Computed values

PBEsol run on Be (space group P63/mmc) finished: elastic stiffness coefficient c44 = 165.4 GPa, free-carrier plasma energy averaged over all directions = 5.601 eV, intraband plasma frequency ω_p (E ∥ ab) = 5.990 eV, Drude plasma energy ħω_p along the c axis = 4.728 eV, ρ × λ (directional average) = 19.77 10⁻¹⁶ Ω m², (ρλ)_ab = 17.73 10⁻¹⁶ Ω m² [experimental value: C44 = 163 GPa (hexagonal, single crystal, 298 K, adiabatic)]